Calculated properties

formula & space group & system & functional & remark & CTL (+2/+1) referenced to the valence band edge, cell volume changed hydrostatically by -1.5% [eV] & CTL (+2/+1) referenced to the valence band edge, cell volume changed hydrostatically by +1.5% [eV] & thermodynamic transition level ε(+2/+1) relative to the valence band maximum under -2% biaxial strain in the (001) plane [eV] & thermodynamic transition level ε(+2/+1) relative to the valence band maximum under +2% biaxial strain in the (001) plane [eV] & (+2/+1) charge transition level above the VBM at -1% strain under uniaxial stress along [100], most favorable defect orientation [eV] & (+2/+1) charge transition level above the VBM at +1% strain under uniaxial stress along [100], most favorable defect orientation [eV] \\
\hline
wurtzite AlN & P63mc & S on N's site next to Si on Al's site, in its lowest form at each charge & DFT-HSE06 & the pair may not be bound; not checked against measurements & 4.198 & 4.148 & 4.293 & 4.033 & 4.199 & 4.146 \\